{"formula": "HfZrGeSiO8", "sg": "P2", "case": "2 + 2 superlattice", "xc": "MACE-MPA-0 (machine-learned potential)", "G_VRH [GPa]": 90.93, "Young's modulus (Voigt–Reuss–Hill average) [GPa]": 239.4, "VRH Poisson's ratio": 0.316, "polycrystalline P-wave velocity [km s⁻¹]": 7.150, "transverse sound velocity vt of the polycrystalline aggregate [km s⁻¹]": 3.706, "Debye temperature ΘD from the average sound velocity [K]": 565.5}
{"formula": "tetragonal Co3 Mo2 Pt3", "sg": "P4̄m2", "xc": "EAM (force field)", "G_VRH [GPa]": 54.50, "Young's modulus (Voigt–Reuss–Hill average) [GPa]": 150.4, "elastic constant C11 [GPa]": 244.5, "elastic constant C12 [GPa]": 195.6, "elastic constant C13 [GPa]": 194.5, "elastic constant C33 [GPa]": 226.5}
{"formula": "CoNiGeSi", "sg": "P21/m", "case": "1 + 1 superlattice", "xc": "MACE-MPA-0 (machine-learned potential)", "G_VRH [GPa]": 71.72, "Young's modulus (Voigt–Reuss–Hill average) [GPa]": 186.4, "highest Gamma-point phonon wavenumber of the calculated cell [cm-1]": 358.5}
{"formula": "orthorhombic Ge1 Hf1 Si1", "sg": "F222", "xc": "PET-OMat-S (machine-learned potential)", "G_VRH [GPa]": 84.55, "Young's modulus (Voigt–Reuss–Hill average) [GPa]": 206.6, "highest Gamma-point phonon wavenumber of the calculated cell [cm-1]": 317.2}
{"formula": "ZnCdHg2S4", "sg": "P3m1", "case": "1 + 1 superlattice", "xc": "PET-OMat-S (machine-learned potential)", "G_VRH [GPa]": 19.07, "Young's modulus (Voigt–Reuss–Hill average) [GPa]": 51.18, "elastic constant C11 [GPa]": 76.69, "elastic constant C12 [GPa]": 42.65, "elastic constant C13 [GPa]": 36.53, "elastic constant C33 [GPa]": 102.1}
{"formula": "trigonal Hg4 S1 Se2 Te1", "sg": "P3m1", "case": "(1,1) superlattice", "xc": "Stillinger-Weber (force field)", "G_VRH [GPa]": 17.23, "Young's modulus (Voigt–Reuss–Hill average) [GPa]": 46.45, "elastic constant C11 [GPa]": 72.53, "elastic constant C12 [GPa]": 39.93, "elastic constant C13 [GPa]": 37.69, "elastic constant C33 [GPa]": 82.22}
{"formula": "rhombohedral Br3 Cl3 Cs2 W1", "sg": "R3̄m", "case": "(2,2) superlattice", "xc": "MACE-MPA-0 (machine-learned potential)", "G_VRH [GPa]": 4.08, "Young's modulus (Voigt–Reuss–Hill average) [GPa]": 9.98, "VRH Poisson's ratio": 0.224, "polycrystalline P-wave velocity [km s⁻¹]": 1.677, "transverse sound velocity vt of the polycrystalline aggregate [km s⁻¹]": 1.000, "Debye temperature ΘD from the average sound velocity [K]": 99.81}
{"formula": "tetragonal Br1 Cs2 I1", "sg": "P4/mmm", "case": "(1,1) superlattice", "xc": "PET-OMat-S (machine-learned potential)", "G_VRH [GPa]": 5.35, "Young's modulus (Voigt–Reuss–Hill average) [GPa]": 13.82, "VRH Poisson's ratio": 0.291, "polycrystalline P-wave velocity [km s⁻¹]": 2.088, "transverse sound velocity vt of the polycrystalline aggregate [km s⁻¹]": 1.133, "Debye temperature ΘD from the average sound velocity [K]": 104.2}